DFT results

1. hydroxylated (0001) surface of α-quartz SiO2 with 9.7 geminal silanol groups nm⁻², etch step (*O)2SiF(OH) + HF(g) + H2O(g) → (*O)SiF2(OH) + *OH + H2O(g) (HF breaking the Si-O back bond, with H2O as the proton's relay), 1.44 nm² slab cell: RPBE//r2SCAN+rVV10 (remark: not checked against measurements; a better way to the gas may need less) energy change on desorption of the gaseous product 0.14 eV
2. Si(111) with one H on each top Si atom, etch step (*Si)SiF3 + HCl(g) → *SiH + SiClF3(g) (HCl breaking the last Si-Si back bond; once the site has reacted with 2 HF), 1.15 nm² slab cell: r2SCAN+rVV10 (remark: not checked against measurements; a better way to the gas may need less; other bonds change too; the product probably lies well above its usual form) energy change on desorption of the gaseous product 0.25 eV
3. Ge(001)-(2×1):H, reaction H* + H* → H2(g) (recombinative desorption; both atoms leave one Ge atom) with both atoms from the first of two neighbouring top atoms that aren't dimerised (GeH-H and GeH-H), in-plane supercell area 2.56 nm²: r2SCAN+rVV10 (remark: not checked against measurements; includes a rearrangement after desorption) ΔE_des of the gaseous product -0.11 eV
4. hydroxylated monoclinic HfO2(-111), with 2.3 terminal OH and 2.3 bridging OH per nm², reaction O-H* + Zr(NMe2)4 → O-Zr(NMe2)3* + HNMe2 (first ligand exchange), 1.31 nm² cell: r2SCAN+rVV10 (remark: not checked against measurements; includes a rearrangement after desorption) ΔE_des of the gaseous product -0.03 eV